gaseous HfCp2F, name: bis(cyclopentadienyl)fluorohafnium by ωB97X-D3(BJ) -> Hirshfeld charge on the Hf atom 0.44 e, Hirshfeld charge on each cyclopentadienyl ligand -0.06 e, Hirshfeld charge on the F atom -0.32 e, Hirshfeld spin population on the Hf atom 0.75, Hirshfeld spin population on each cyclopentadienyl ligand 0.12, Hirshfeld spin population on the F atom 0.01
hexagonal La2O3 in P-3m1, Sb on La's site, in its lowest form at each charge by r²SCAN (remark: not checked against measurements) -> lowest principal value of the elastic dipole (positive if it expands the crystal) (charge 0) -2.0 eV, middle principal value of the elastic dipole (positive if it expands the crystal) (charge 0) -2.0 eV, highest principal value of the elastic dipole (positive if it expands the crystal) (charge 0) -0.1 eV
nitrogen incorporated in place of oxygen in an amorphous oxide of In, Ga and Zn in the atomic ratio 2:1:3, charge state 0, N–Ga bond length 1.95 Å, N–In bond lengths 2.13 and 2.21 Å by r²SCAN (remark: a learned potential made the glass) -> Bader charge of that N -1.13 e
(0001) surface of β-Si₃N₄ with 6.0 OH and 6.0 NH groups per square nanometre, reaction Mo(C6H6)2 → Mo(C6H6)* + C6H6, 1.50 nm² surface unit cell by rev-vdW-DF2//r2SCAN+rVV10 (remark: r2SCAN+rVV10 missed its lab check on barriers; a lower path may exist; from a constrained structure, not a true saddle; the slab has a lower form) -> activation barrier (from the adsorbed state) 2.94 eV
zinc-blende indium(III) phosphide in F-43m, #216, V_{P}-N_{P}, charge +3, Cs symmetry, local vibrational mode: the 3rd highest of 3 by HSE06 at r2SCAN's lattice -> harmonic wavenumber (64-site cell, one k-point) 397 cm-1
formation of cyclo[CCCH₂CH₂CHCCH₂CH]* and H* from cyclo[CCCH₂CH₂CCHCH₂CH₂]* on the Ir(211) facet by optB88-vdW//rev-vdW-DF2 (remark: not checked against measurements) -> reaction energy (each species adsorbed separately) -0.19 eV
ordinary-density a-SiO₂ constructed with a bond-switching algorithm, reaction Si-O + HF → Si-F + H-O of one molecule with one Si-O bond, one bond selected for low E_TS, r = 1.62 Å, CN(attacked Si) = 4 O, CN(leaving O) = 2 Si, θ(Si–O–Si) = 122° by r2SCAN+rVV10 (remark: not checked against measurements; the glass is a bond-switching model) -> energy of the molecule beside the bond before it reacts (relative to the free gas and the empty glass) -0.52 eV
aqueous conversion of [MnF(H2O)5]⁺ (octahedral, sextet) to [MnF(H2O)4]⁺ (trigonal bipyramidal, sextet), balancing H2O in the liquid state by ωB97M-V/SMD//B3LYP-D4 with no outer waters (remark: not checked against measurements) -> standard Gibbs energy change at 25 °C 10.2 kJ/mol
amorphous In-Ga-Zn-O (In:Ga:Zn = 1:3:2), O atom (bonded to 4 Zn; 3.80 Å from the defect) at interstitial H (charge +1; as a hydroxyl; nearest metals Ga at 2.5 Å, Zn at 2.6 Å, Zn at 2.6 Å, Zn at 2.7 Å and Zn at 2.7 Å) by r²SCAN (remark: not checked against measurements; a learned potential made the glass; without the cell's charged background, about 0.2 eV higher per unit of positive charge; with the core hole its sign may differ) -> initial-state O 1s binding-energy shift (relative to its element's mean in the defect-free film) 0.38 eV, initial-state O 1s binding-energy shift (relative to the same atom without the defect) 0.11 eV
C₂H₄ overlayer on Rh(111), 1.01 nm² surface supercell by rev-vdW-DF2 -> work function (4.0 per nm²) 4.09 eV, mean Bader charge per adsorbate (4.0 per nm²) -0.11 e, work function (5.0 per nm²) 4.17 eV, mean Bader charge per adsorbate (5.0 per nm²) -0.15 e, work function (6.0 per nm²) 4.19 eV, mean Bader charge per adsorbate (6.0 per nm²) -0.18 e
gas-phase reaction BH3 → BH + H2 by RPBE//PBE0-D3(BJ) (remark: not checked against measurements) -> reaction enthalpy at 298 K 346.3 kJ/mol
a free-standing (101) film of 8 cation layers cut from polar orthorhombic (Pca21) HfO2, polar axis c, with 1 × (F⁻ added on the positive face and O replaced by F on the negative face) per 36 Å² cell by r2SCAN+rVV10 (remark: not checked against measurements) -> polar displacement in the film's middle as a share of the bulk's (along the bulk's direction) 108 %, polar displacement of the cations relative to the anions in the film's middle (in-plane magnitude) 0.208 Å, polar displacement of the cations relative to the anions in the film's middle (toward the positive face) 0.229 Å